Simulation summary

[r2SCAN with HSE06 band edges] stannite Cu2BeSnS4, nitrogen on the sulfur site: E(0/−) - E_VBM = 0.80 eV, E_CBM - E(0/−) = 0.36 eV
[RPA+ on r2SCAN's orbitals] β-Ga2O3, silver hopping between interstitial positions, q=+1 (remark: this method missed its lab check): activation energy for migration along [0 1 0] = 0.06 eV
[r2SCAN+rVV10] Ba2TeF2 (I4/mmm), (101) surface, ending in Ba over F: γ_surf = 0.69 J m-2
[r2SCAN with HSE06 band edges] Na2HfSi2O7 (P-1), hafnium vacancy defect, in the growth that favours it most: charge-state -4 formation energy (EF at the VB maximum) = 17.02 eV
[DFT-r2SCAN] MgAg2Ga (100) surface (Fm-3m), outermost layer half a plane of Ag, subsurface MgGa: direction-averaged surface stress (tensile positive) = 1.1 N/m
[DFT-HSE06] Cs2Cu3ZrF12 (0001) surface (R-3m), outermost layer Cs, subsurface 3 F, from the bulk band edges: electron affinity χ = 3.31 eV
[r2SCAN+rVV10] Ba3BAsS7 (Pnma), (010) surface, ending in half a plane of S over half a plane of S and Ba3BAsS3: filled surface-state position with respect to the VB maximum = 0.46 eV, direction-averaged surface stress (tensile positive) = 0.1 N/m
[r2SCAN+rVV10] La[B(OH)4](SO4)·H2O (P-1): layer exfoliation energy = 41.5 meV/Å^2, exfoliation energy = 49 meV atom⁻¹, rigid-layer exfoliation energy = 69.3 meV/Å^2, ionisation energy of the monolayer = 6.92 eV, E_vac − E_CBM (monolayer) = 1.28 eV
[r2SCAN with HSE06 band edges] δ-BiB3O6, nitrogen on the oxygen site, site 4a at 0.02 0.87 0.73, in the growth that favours it most: energy of defect formation with the Fermi level at the gap centre = 1.85 eV
[DFT-r2SCAN] CaH2P2O7 (010) surface (C2/c), outermost layer 2 H, subsurface 2 O and 2 O: filled surface-state position with respect to the VB maximum = 0.45 eV, direction-averaged surface stress (tensile positive) = 0.6 N/m
[DFT-r2SCAN] CaAl4 (I4/mmm), Al/Ca site exchange, charge: 0: E_f (close antisite pair) = 2.79 eV
[DFT-r2SCAN] Ba2Mn3Sb2O2 (I4/mmm), isolated Cu solute atom (remark: it replaces Mn; with a chemical potential of -0.07 eV for the replaced atom): solution energy referenced to the solute's elemental chemical potential = 0.12 eV
[DFT-r2SCAN] scheelite-type RbIO4, self-trapped hole (STH): E_trap = 1.09 eV, level position above the VBM = 3.04 eV, lattice deformation energy = 1.95 eV, barrier height for site-to-site hopping = 0.18 eV
[DFT-r2SCAN] DyCu4Au (110) surface (F-43m), outermost layer half a plane of Cu, subsurface DyCu2Au: γ_surf = 1.66 J m-2
[DFT-r2SCAN] Mg3BN3 (211) surface (P4/mmm), outermost layer half a plane of Mg, subsurface Mg and N: direction-averaged surface stress (tensile positive) = 0.4 N/m
[DFT-r2SCAN] wurtzite ZnO (P63mc), Mg on Zn's site next to N on O's site (remark: the host may rearrange around Mg_Zn–N_O(+3); the host may rearrange around N_O(+3)): binding energy for (Mg_Zn-N_O)^3+ from Mg_Zn^0 + N_O^3+ (positive if bound) = -0.14 eV
[DFT-r2SCAN] AuAlS2 (P63/mmc), (10-10) surface, ending in AuS2 over 2 Al: outward shift δz of outer Au atoms with respect to mid-slab = -0.14 angstrom, outward shift δz of outer S atoms with respect to mid-slab = 0.05 angstrom
[DD-RSH-CAM] Bi2Al4O9 (Pbam), interstitial H: E(+/−) - E_VBM = 4.38 eV, E_CBM - E(+/−) = 0.84 eV
[DFT-r2SCAN] Y3AlN (100) surface (Pm-3m), outermost layer YAl, subsurface Y2N: E_vac − EF = 2.97 eV
[DFT-HSE06] Nd(SO4)(OH) (P2_1/c), chlorine on the oxygen site, site 4e at 0.24 0.59 0.04 (remark: further charges may be stable; 4f levels left out): E(+/−) - E_VBM = 4.54 eV, E_CBM - E(+/−) = 2.84 eV
[DFT-HSE06] RhSF (P3m1), phosphorus on the sulfur site: E(+/0) - E_VBM = 0.10 eV, E_CBM - E(+/0) = 1.95 eV, E(0/−) - E_VBM = 1.07 eV, E_CBM - E(0/−) = 0.98 eV
[DFT-HSE06] TiVF6 (100) surface (Fm-3m), outermost layer F, subsurface TiVF4, from the bulk band edges: electron affinity χ = 4.46 eV
[r2SCAN+rVV10] ZnIn2S4 (R3m): formation energy = -0.76 eV atom⁻¹
[DFT-HSE06] ordered In0.25Ga0.75Sb (100) surface (P-43m), outermost layer half a plane of Ga, subsurface 2 Sb, from the bulk band edges: ionization potential = 4.61 eV